Task: estimate the CCSD(T)//PBE0-D3(BJ) result for the gas-phase reaction CH3CHCCCH2 → CH3CCCCH + H2 (remark: the same calculation in ωB97M-V missed its lab check on main-group barriers).
Answer: activation enthalpy at 298 K (one step) 330.8 kJ mol⁻¹

Q: What does B3LYP-D4/C-PCM with no outer waters give for aqueous-phase [In(C3H4N2)(OH)(H2O)4]2+ (octahedral, singlet, ligand bound by 1 ring N, protonated at ring N; ligand, in any protonation state: imidazole)?
A: The indium–ring nitrogen bond length is 2.169 angstrom, the d(In–OH) is 2.048 angstrom, the shortest indium–water bond length is 2.276 angstrom and the longest In–water bond distance is 2.286 angstrom.

Q: What does transition-state theory with Eckart tunneling on PBE0-D3(BJ)//ωB97X-D3(BJ) give for the reaction Al(CH3)3(g) + SiH2Cl2(g) → Al(SiHCl2)(CH3)2(g) + CH4(g) (remark: not checked against measurements)?
A: The common logarithm of the high-pressure limiting rate coefficient in cm³ molecule⁻¹ s⁻¹ at 100 °C is -27.7, the common logarithm of the high-pressure limiting rate coefficient in cm³ molecule⁻¹ s⁻¹ at 200 °C is -25.0, the common logarithm of the high-pressure limiting rate coefficient in cm³ molecule⁻¹ s⁻¹ at 300 °C is -23.1 and the common logarithm of the high-pressure limiting rate coefficient in cm³ molecule⁻¹ s⁻¹ at 400 °C is -21.8.

Q: What does r2SCAN give for polar o-Hf0.75Zr0.25O2 with 6.25% of the cations replaced by Sc and 1.56% of the O sites left vacant as compensation (fully relaxed (zero stress), one Hf23Zr7Sc2O63 SQS realization, single ferroelectric domain, Voigt axes 1 ∥ long lattice vector and 3 ∥ P counted from fluorite) (remark: not checked against measurements)?
A: The C11 is 369 GPa, the C22 is 398 GPa, the C33 is 400 GPa, the C23 is 130 GPa, the C13 is 110 GPa and the C12 is 143 GPa.

Q: What does r2SCAN give for an added oxygen atom in amorphous Ru70Ta30 (in one cell, at the most stable site, with nearby atoms Ta 2.06, Ta 2.07, Ta 2.13, Ru 2.14, Ru 2.23 Å away) (remark: a learned potential made the glass)?
A: The lowest of the three normal-mode frequencies of oxygen in a rigid host is 326 cm^-1, the O vibrational frequency (host atoms fixed, middle of three modes) is 475 cm^-1 and the frequency of the highest of three localized O vibrations with the host held fixed is 505 cm^-1.

Q: What does r2SCAN+rVV10 give for wurtzite GaN alloyed with Gd at 33.3% of the cation sites ((0001) epitaxial film, +2% biaxial strain, alloy modeled by one Ga32Gd16N48 SQS) (remark: not checked against measurements)?
A: The c-axis longitudinal speed of sound under open-circuit conditions is 5.87 km/s.

Task: estimate the RPBE + a wind-force scattering model result for the exchange of a host Ta atom with a neighboring Ta vacancy in Ta2Si (ditantalum silicide) (I4/mcm) (3.23 Å hop along (0, -0.33, 0.5) in fractional coordinates) (remark: the same calculation in r2SCAN missed its lab check; its sign is often wrong in transition metals).
Answer: electron-wind coefficient K = Z*_wind ρ for current along the jump (negative for a push along the electron flow) -102 μΩ-cm

Task: estimate the PBEsol ΔSCF on r2SCAN+rVV10 geometries result for a Hf atom (bonded to 4 Cl and H) of intact adsorbed HfCl4 on Si(100)-(2×1), with one H on each dimer atom (coverage 0.85 per nm²) (remark: its lab check passed, but had no case like this; its calibration, in a metal, may not carry over; less sure, as electrons probably drifted into a level that the hole pulls down; less sure for a transition metal in a compound).
Answer: EB(Hf 4f7/2) (adsorbate-free surface E_vac = 0, calibrated to one experimental line) 22.04 eV

Task: estimate the r2SCAN+rVV10 result for an out-of-plane pair of neighboring Cl_S substitutions in unsupported monolayer 2H-MoS2 (remark: not checked against measurements).
Answer: formation energy of the neutral defect, referenced to Cl2 gas and α-S 1.77 eV

Q: What does RPBE ΔSCF on r2SCAN+rVV10 geometries give for a surface Ru atom (bonded to H, O and 9 Ru; 1.2 Å below the adsorbate-free surface's top heavy atom) beside reacted PhSH (split into C6H5S (on O and Ru) and H (on Ru)) on Ru(0001) slab with an ordered (2×2) overlayer of O adatoms in threefold hcp positions (¼ monolayer) (θ = 0.99 nm⁻²) (remark: its lab check passed, but had no case like this; other products may be lower)?
A: The binding energy of the Ru 3d5/2 photoemission line (zero at the Fermi level, calibrated using one measured line) is 280.10 eV and the Ru 3d5/2 core-level shift with respect to the substrate line is 0.11 eV.

Task: estimate the scalar-relativistic r2SCAN result for an isolated pair of neutral Nb and Ba atoms (lowest electronic state found).
Answer: ΔE from the lowest to the next-lowest electronic configuration found at R = 1.6 Å 0.27 eV, ΔE from the lowest to the next-lowest electronic configuration found at R = 1.8 Å 0.19 eV, ΔE from the lowest to the next-lowest electronic configuration found at R = 2 Å 0.01 eV, ΔE from the lowest to the next-lowest electronic configuration found at R = 2.2 Å 0.23 eV, ΔE from the lowest to the next-lowest electronic configuration found at R = 2.4 Å 0.30 eV and ΔE from the lowest to the next-lowest electronic configuration found at R = 2.6 Å 0.23 eV

Task: estimate the RPBE result for As migration by the vacancy mechanism in NiSi2 (Fm-3m) (path: the lowest for long-range travel, on Si's site, paired with a vacancy of Si) (remark: not checked against measurements).
Answer: migration barrier Em 1.28 eV, migration volume ΔVm = ∂Em/∂P 2.6 Å^3, lowest slope of migration energy vs. tensile biaxial strain in the (001) plane among hop orientations -32 meV/%, highest slope of migration energy vs. tensile biaxial strain in the (001) plane among hop orientations 23 meV/%, lower limit over orientations of the slope of hopping barrier versus tensile strain, uniaxial loading along [100] -25 meV/% and maximum strain derivative of the migration barrier over orientations, uniaxial stress along [100] (tensile strain positive) 7 meV/%

Q: What does ωB97M-V//ωB97X-D3(BJ) give for the gas-phase dissociative ionization e⁻ + TiCl4(PMe3) → TiCl3(PMe3)⁺ + Cl + 2 e⁻ (remark: not checked against measurements)?
A: The thermochemical onset at 0 K is 10.13 eV.

Q: What does r2SCAN+rVV10 give for HI adsorbed on a β-Si3N4(0001) surface terminated with 6.0 NH2 nm⁻² and 6.0 NH nm⁻² (coverage 0.67 per nm², reacted: split into I (unbound) and H (on N), 1 I-H bond opened) (remark: not checked against measurements; other products may be lower)?
A: The adsorption energy with surface reaction, referenced to the gas-phase molecule (exothermic negative) is -1.30 eV.

Task: estimate the RPBE on r2SCAN geometries result for one impact of a neutral 15 eV Ar atom on bare Mo(110) slab (incident along the normal, on a line that passes 0.87 Å from Mo at the top and 0.84 Å from Mo 2.1 Å below the top, slab at 0 K, at the moment of the greatest force on the projectile) (remark: not checked against measurements; one trajectory, not a mean).
Answer: P.E. w.r.t. the resting slab and a non-interacting projectile 10.30 eV

Q: What does ωB97M-V/SMD//B3LYP-D4 with 12 explicit outer waters give for the aqueous-phase conversion of [Mn(H2PO4)(H2O)5]⁺ to [Mn(HPO4)(H2O)5] with release of H⁺ (ligand, in any protonation state: phosphate) (remark: this method missed its lab check; the method's mean absolute error on like measurements is 1.6 log units)?
A: The pKa (25 °C) is 4.2 and the standard Gibbs free energy change for the reaction at 25 °C is 24.2 kJ mol⁻¹.

Q: What does transition-state theory with Eckart tunneling on r2SCAN-D4//ωB97X-D3(BJ) give for the gas-phase protolysis Pt(MeCp)(CH3)3 + CH3OH → Pt(CH3O)(MeCp)(CH3)2 + CH4 (remark: the same calculation in ωB97M-V missed its lab check on rates)?
A: The common logarithm of the high-pressure limiting rate coefficient in cm³ molecule⁻¹ s⁻¹ at 100 °C is -34.9, the common logarithm of the high-pressure limiting rate coefficient in cm³ molecule⁻¹ s⁻¹ at 200 °C is -30.7, the common logarithm of the high-pressure limiting rate coefficient in cm³ molecule⁻¹ s⁻¹ at 300 °C is -28.0 and the common logarithm of the high-pressure limiting rate coefficient in cm³ molecule⁻¹ s⁻¹ at 400 °C is -26.0.

Q: What does r2SCAN on r2SCAN+rVV10 geometries give for an N atom (bonded to 2 H and C, and to W of the surface) of intact adsorbed aniline on clean (110) surface of tungsten (θ = 0.88 nm⁻²)?
A: The Bader atomic charge q(N) in the electronic ground state is -1.28 e, the Bader charge on N in the core-hole state, including the charge of the hole is -1.30 e and the number of electrons gained by the adsorbate on core-hole formation from Bader analysis, which overestimates the charge transfer is 0.65.

Task: estimate the HSE06-D3(BJ)//r2SCAN+rVV10 result for MoCl5 adsorbed on a full inhibitor layer of acetylacetone (enol) (bound by Hacac + OH* → C5H7O2* + H2O; 2.8 per nm²), less one molecule per cell, on (0001) surface of wurtzite CoO bearing 5.7 bridging OH groups per square nanometre, representing cobalt native oxide (1.40 nm² surface unit cell) (remark: not checked against measurements; a surface atom is drawn up, over an unknown barrier; includes a rearrangement of the surface; its electronic state is in doubt).
Answer: molecular adsorption energy, E(surface + molecule) − E(surface) − E(molecule) -5.00 eV

Q: What does PBEsol give for the band of the Ge-H stretch of GeH bonded to three Ge (one mode per cell) at the reacting site after the step O-H* + Hf(NMe2)4 → O-Hf(NMe2)3* + HNMe2 on fully passivated Ge(100)-2×1 with one OH on each dimer atom along one side of the row and one H on each along the other (1.3 nm² supercell) (remark: the product may have lower forms)?
A: The harmonic normal-mode frequency is 2008 cm^-1.

Task: estimate the optB88-vdW//rev-vdW-DF2 result for the reaction cyclo[C(CH3)(SiCl2)CHCHCHCH]* → cyclo[C(CH3)(SiCl)CHCHCHCH]* + Cl* on Sc/Si-terminated ScSi(010) (axes c < a < b) (remark: not checked against measurements; the program warned about an electronic state).
Answer: reaction energy relative to isolated adsorbed species, without coadsorbate interactions 0.20 eV

Task: estimate the r2SCAN+rVV10 result for the etch step *GaF3 + HF(g) → *GaF3-F + H (on 1 O) (HF splitting its H-F bond) on fluorinated β-Ga2O3(010), with 2.9 terminal F and 8.7 bridging F per nm² (1.37 nm² cell) (remark: the surface is metastable, as it has a lower form).
Answer: new Ga-F bond length in the product 1.75 angstrom

Task: estimate the transition-state theory on optB88-vdW//r2SCAN+rVV10 result for the reaction O-[C3H9Si]* + MoCl5 → O-MoCl4* + [C3H9Si]Cl at a full inhibitor layer of (dimethylamino)trimethylsilane (bound by SiMe3(NMe2) + H* → SiC3H9* + C2H7N; 2.7 per nm²), less one molecule per cell, on OH-terminated a-WO3 (4.1 OH/nm²) as a model for tungsten native oxide (10 Pa gas pressure, 1.46 nm² cell) (remark: not checked against measurements; an unconfirmed saddle; one patch of a glass that a learned potential made; with estimated vibrations).
Answer: log10 of the forward rate constant from the adsorbed state (s⁻¹) at 400 °C -7.0

Q: What does rev-vdW-DF2 give for Al(C2H5)Cl2 adsorbed on the Al/Ir-terminated IrAl(110) surface (remark: this method missed its lab check on binding energies)?
A: The adsorption free energy in the harmonic approximation at 200 °C and 10 Pa is -0.66 eV, the adsorption free energy in the harmonic approximation at 300 °C and 10 Pa is -0.38 eV and the adsorption free energy in the harmonic approximation at 400 °C and 10 Pa is -0.11 eV.

Q: What does r2SCAN give for an O atom (bonded to 1 In, 1 Ga and 1 Zn; 3.80 Å from the defect) at interstitial H (charge -1; as a hydroxyl; nearest metals Zn at 2.5 Å, Zn at 2.6 Å, Ga at 2.7 Å, Zn at 2.8 Å and Ga at 3.2 Å) in amorphous InGaZnO4 (cooled at 3 K/ps) (remark: such values missed their lab check; a learned potential made the glass; metals trap two of the electrons, and in HSE06 such forms are almost never as stable as charge +1; includes a lasting rearrangement of the glass)?
A: The C_Q(¹⁷O) is 4.47 MHz and the EFG asymmetry parameter η is 0.25.

Q: What does transition-state theory on r2SCAN+rVV10 give for a single Ir adatom on Ir(111) with Ti in a quarter of its top layer (remark: not checked against measurements; the added element's arrangement is assumed)?
A: The hop frequency per pathway in the easiest direction at 25 °C is 700000 s⁻¹, the hop frequency per pathway in the easiest direction at 100 °C is 1.4e+07 s⁻¹, the hop frequency per pathway in the easiest direction at 250 °C is 4.3e+08 s⁻¹ and the hop frequency per pathway in the easiest direction at 400 °C is 2.8e+09 s⁻¹.

Q: What does ωB97X-D3(BJ) give for gaseous Ru(CO)2(PH3)⁻ (doublet, anion of: dicarbonyl(phosphine)ruthenium)?
A: The q_Hirshfeld(Ru) is -0.10 e, the charge per CO ligand (Hirshfeld) is -0.41 e, the sum of Hirshfeld atomic charges over the phosphine ligand is -0.09 e, the Hirshfeld spin on Ru is 0.67, the Hirshfeld spin per CO is 0.12 and the Hirshfeld fragment spin of the phosphane ligand is 0.10.

Task: estimate the r2SCAN result for substitutional Ti on the Cu site in Cu2O (cuprous oxide) (Pn-3m) (remark: this charge state isn't settled).
Answer: dNN(Ti–O) at q = +1 1.87 angstrom and magnitude of the Ti displacement from its lattice site for defect charge +1 1.09 angstrom

Task: estimate the LAK + Boltzmann transport with a constant mean free path result for Zr2Ni2Sn (P42/mnm) (at the r2SCAN equilibrium geometry) (remark: not checked against measurements).
Answer: three-axis average of the transverse orbital MR at a field-mean free path product of 100 T nm 3.1 %, three-axis average of the transverse orbital MR at a field-mean free path product of 1000 T nm 86 %, longitudinal orbital magnetoresistance Δρ/ρ at Bℓ = 100 T nm, averaged over three axes 1.1 % and longitudinal orbital magnetoresistance Δρ/ρ at Bℓ = 1000 T nm, averaged over three axes 18 %

Q: What does HSE06 on r2SCAN geometries give for an O atom (bonded to 4 In; 3.86 Å from the defect) at interstitial H (charge -1; as a hydroxyl; nearest metals In at 2.6 Å, In at 2.6 Å, In at 2.8 Å, In at 2.9 Å and In at 3.0 Å) in amorphous In2O3 (remark: such values missed their lab check; a learned potential made the glass; it may ionize in a larger cell; metals trap two of the electrons, and in HSE06 such forms are almost never as stable as charge +1; includes a lasting rearrangement of the glass; the sign means little, as η is near 1)?
A: The C_Q(¹⁷O) is 2.10 MHz.

Task: estimate the RPBE result for a single palladium atom on the (111) face of copper (remark: the same calculation in r2SCAN+rVV10 missed its lab check on barriers).
Answer: adatom migration barrier for hopping in the most favorable direction 0.039 eV

Task: estimate the transition-state theory on PBE0-D3(BJ) result for the gas-phase reaction In(NiPr2)3 → In(NHiPr)(NiPr2)2 + propene (remark: not checked against measurements).
Answer: common logarithm of the unimolecular rate coefficient in the high-pressure limit (s⁻¹), 200 °C -13.1, common logarithm of the unimolecular rate coefficient in the high-pressure limit (s⁻¹), 300 °C -8.5 and common logarithm of the unimolecular rate coefficient in the high-pressure limit (s⁻¹), 400 °C -5.2